DFT results

reaction Mo(PhEt)2* → Mo(cyclo[C(CHCH3)CHCHCHCHCH])(PhEt)* + H* on Mo(110) precovered with 9.1 O per nm², 1.75 nm² cell, PhEt: ethylbenzene; harmonic transition-state theory on optB88-vdW//rev-vdW-DF2 (remark: the same calculation in rev-vdW-DF2 missed its lab check on clean surfaces' barriers; includes a transfer of charge that depends on the cell, and is probably overstated); log₁₀ of the forward rate constant k_f (s⁻¹) at 200 °C: 3.3; log₁₀ of the forward rate constant k_f (s⁻¹) at 300 °C: 5.0; log₁₀ of the forward rate constant k_f (s⁻¹) at 400 °C: 6.2
the reaction Al(Me-amd)(CH3)* → Al(CH3)* + Me-amd* on Ru(10-11), Me-amd: N,N'-dimethylacetamidinate; harmonic transition-state theory on r²SCAN+rVV10//rev-vdW-DF2 (remark: the same calculation in rev-vdW-DF2 missed its lab check on barriers); log₁₀ of the forward rate constant k_f (s⁻¹) at 200 °C: 9.4; log₁₀ of the forward rate constant k_f (s⁻¹) at 300 °C: 10.0; log₁₀ of the forward rate constant k_f (s⁻¹) at 400 °C: 10.4; base-10 logarithm of the per-site reverse rate constant in s⁻¹ at 300 °C and unit coverages: 6.3